{"formula": "RuTiSi", "sg": "No. 62", "case": "neutral Li interstitial (Li_i), 24-atom cell", "xc": "DFT-PBEsol", "remark": "doubtful: the average over energy may be far from the value at the Fermi level itself, and can even change the other way", "mean density of states in a window of roughly ±0.4 eV centred on EF [states/eV per atom]": 0.551}
{"formula": "InAgAuCa", "sg": "No. 216", "case": "neutral In-site vacancy (VIn), 32-atom cell", "xc": "DFT-HSE06", "mean density of states in a window of roughly ±0.4 eV centred on EF [states/eV per atom]": 0.305}
{"formula": "In2PdNiSr2", "sg": "No. 31", "xc": "DFT (LDA)", "mean density of states in a window of roughly ±0.4 eV centred on EF [states/eV per atom]": 0.607}
{"formula": "Mn2TaS6", "case": "2D form", "xc": "BEEF-vdW", "mean density of states in a window of roughly ±0.4 eV centred on EF [states/eV per atom]": 0.369, "near-EF spin polarization [%]": -57.80, "maximum local spin moment [μB]": 2.531}
{"formula": "Zn3MgCu4Au", "sg": "No. 42", "xc": "DFT-r2SCAN", "mean density of states in a window of roughly ±0.4 eV centred on EF [states/eV per atom]": 0.268, "mixing enthalpy with respect to I4/mmm AuCu4Zn4 and I4/mmm AuCu4Mg4 [meV/atom]": -9.012}
{"formula": "AgPt5", "sg": "No. 123", "case": "neutral Ag-site vacancy (VAg), 24-atom cell", "xc": "DFT-r2SCAN", "mean density of states in a window of roughly ±0.4 eV centred on EF [states/eV per atom]": 1.240}
{"formula": "VMoIr6", "sg": "P-6m2", "xc": "DFT (LDA)", "mean density of states in a window of roughly ±0.4 eV centred on EF [states/eV per atom]": 0.547}
{"formula": "GaZn3Ag12", "sg": "No. 123", "case": "neutral Ag-site vacancy (VAg) (site 1 of 5), 32-atom cell", "xc": "DFT-PBEsol", "mean density of states in a window of roughly ±0.4 eV centred on EF [states/eV per atom]": 0.275}
{"formula": "Ga2Au8Mg", "sg": "No. 2", "case": "neutral Ga-on-Au antisite (GaAu) (site 4 of 4), 33-atom cell", "xc": "r2SCAN+SOC", "mean density of states in a window of roughly ±0.4 eV centred on EF [states/eV per atom]": 0.266}
{"formula": "Pd2La2PAsO2", "sg": "No. 99", "xc": "DFT-HSE06", "mean density of states in a window of roughly ±0.4 eV centred on EF [states/eV per atom]": 0.290}
{"formula": "VWIr2", "sg": "P4/mmm", "case": "neutral He interstitial, 32-atom cell", "xc": "vdW-DF3-opt1", "mean density of states in a window of roughly ±0.4 eV centred on EF [states/eV per atom]": 0.757}
{"formula": "SrPd4In6", "sg": "I-42m", "xc": "mTASK", "mean density of states in a window of roughly ±0.4 eV centred on EF [states/eV per atom]": 0.381}